{"compound": "amorphous SiO2 bearing 4.1 OH groups per square nanometer", "system": "C atom (in a molecule with no bond to the surface; bonded to 2 C and F; one of 2 alike) of intact adsorbed hexafluorobutadiene, surface coverage 0.69 nm⁻²", "method": "r²SCAN on r²SCAN+rVV10 geometries", "remark": "one small patch, and a learned potential made the glass; the surface is metastable, as it has a lower form", "Bader charge of C (ground state) [e]": 0.69, "Bader charge of C (with the core hole, counting its charge) [e]": -0.54, "adsorbate's gain of Bader electrons with the core hole (which overstates the charge transfer)": 0.05, "range of the initial-state C 1s shifts over the like atoms (highest less lowest) [eV]": 0.09}
{"compound": "ruthenium (0001) bearing a complete H adlayer in the fcc positions", "system": "C atom (in C9H24NO3Si, which has no bond to the surface; bonded to 2 H, O and C; 3.9 Å above the adsorbate-free surface's top heavy atom) of reacted (3-aminopropyl)triethoxysilane (turned into C9H24NO3Si (with H from the slab, with no bond to the surface)), surface coverage 0.63 nm⁻²", "method": "r²SCAN on r²SCAN+rVV10 geometries", "remark": "other products may be lower", "Bader charge of C (ground state) [e]": 0.48}
{"compound": "pristine Cu(111)", "system": "C atom (in C2H6N; bonded to 3 H and N; one of 2 alike) of the adsorbed product of the step Ti(NMe2)4 → Ti(NMe2)3* + NMe2*, surface coverage 1.14 nm⁻²", "method": "r²SCAN on r²SCAN+rVV10 geometries", "remark": "the product may have lower forms", "Bader charge of C (ground state) [e]": 0.36, "Bader charge of C (with the core hole, counting its charge) [e]": -0.75, "adsorbate's gain of Bader electrons with the core hole (which overstates the charge transfer)": 0.57}
{"compound": "aminated m-HfO2(001) with 3.8 bridging NH2/nm² and 3.8 bridging OH/nm²", "system": "C atom (in C2H3O2; bonded to 3 H and C) of reacted acetic acid (split into C2H3O2 (on Hf) and H (on N)), surface coverage 0.95 nm⁻²", "method": "r²SCAN on r²SCAN+rVV10 geometries", "remark": "the surface is metastable, as it has a lower form; other products may be lower", "Bader charge of C (ground state) [e]": 0.01, "Bader charge of C (with the core hole, counting its charge) [e]": -1.12, "adsorbate's gain of Bader electrons with the core hole (which overstates the charge transfer)": 0.13}
{"compound": "clean (100) surface of silicon with p(2×2) ordering of buckled dimers", "system": "C atom (in C2H5O; bonded to 2 H, O and C) of reacted Si(OEt)4 (split into C6H15O3Si (on Si) and C2H5O (on Si)), surface coverage 0.85 nm⁻²", "method": "r²SCAN on r²SCAN+rVV10 geometries", "remark": "other products may be lower", "Bader charge of C (ground state) [e]": 0.55, "Bader charge of C (with the core hole, counting its charge) [e]": -0.56, "adsorbate's gain of Bader electrons with the core hole (which overstates the charge transfer)": 0.19}
{"compound": "β-Si3N4(0001) with 6.0 NH2 and 6.0 NH per nm²", "system": "C atom (in C5H15N2Si; bonded to 3 H and Si) of the adsorbed product of the step N-H* + SiMe2(NMe2)2 → N-SiMe(NMe2)2* + CH4, coverage 0.67 per nm²", "method": "r²SCAN on r²SCAN+rVV10 geometries", "remark": "the product may have lower forms", "Bader charge of C (ground state) [e]": -0.76, "Bader charge of C (with the core hole, counting its charge) [e]": -1.41, "adsorbate's gain of Bader electrons with the core hole (which overstates the charge transfer)": 0.11}
{"compound": "gaseous tetraethoxozirconium (Zr(OEt)4)", "system": "C atom (bonded to 3 H and C; one of 4 alike), free gas-phase molecule", "method": "r²SCAN on r²SCAN+rVV10 geometries", "Bader charge of C (ground state) [e]": -0.01, "Bader charge of C (with the core hole, counting its charge) [e]": -1.11}
{"compound": "hydroxylated α-Al2O3 (0001) facet with bridge-bonded OH at a surface concentration of 15.3/nm²", "system": "C atom (bonded to H, O and 2 C) of intact adsorbed AlMe2(OiPr), surface coverage 0.73 nm⁻²", "method": "r²SCAN on r²SCAN+rVV10 geometries", "Bader charge of C (ground state) [e]": 0.60, "Bader charge of C (with the core hole, counting its charge) [e]": -0.53, "adsorbate's gain of Bader electrons with the core hole (which overstates the charge transfer)": 0.09}
{"compound": "O(2×1)/Mo(110) with threefold-hollow adsorption at θ_O = 0.5", "system": "C atom (in C8H10O2Ru; bonded to O and Ru, and to 3 Mo of the surface) of reacted tricarbonyl(2,3-dimethylbutadiene)ruthenium (split into C8H10O2Ru (on Mo and O) and CO (on Mo)), surface coverage 0.89 nm⁻²", "method": "r²SCAN on r²SCAN+rVV10 geometries", "remark": "other products may be lower", "Bader charge of C (ground state) [e]": 0.28, "Bader charge of C (with the core hole, counting its charge) [e]": -0.40, "adsorbate's gain of Bader electrons with the core hole (which overstates the charge transfer)": 1.10}
{"compound": "bare amorphous InGaZnO4", "system": "C atom (in C6H18N3Si; bonded to 3 H and N; C-N 1.45 Å; one of 5 alike) of reacted SiH(NMe2)3 (split into C6H18N3Si (on O and Zn) and H (on Ga)), coverage 0.86 per nm²", "method": "r²SCAN on r²SCAN+rVV10 geometries", "remark": "one small patch, and a learned potential made the glass; other products may be lower", "Bader charge of C (ground state) [e]": 0.40, "Bader charge of C (with the core hole, counting its charge) [e]": -0.74, "adsorbate's gain of Bader electrons with the core hole (which overstates the charge transfer)": 0.10, "range of the initial-state C 1s shifts over the like atoms (highest less lowest) [eV]": 0.52}
{"compound": "(0001)-oriented 4H-SiC with all top-layer Si atoms capped 1:1 by H", "system": "surface C atom (bonded to 4 Si; 0.6 Å below the surface's top heavy atom; one of 12 alike)", "method": "r²SCAN on r²SCAN+rVV10 geometries", "Bader charge of C (ground state) [e]": -2.75, "Bader charge of C (with the core hole, counting its charge) [e]": -2.37}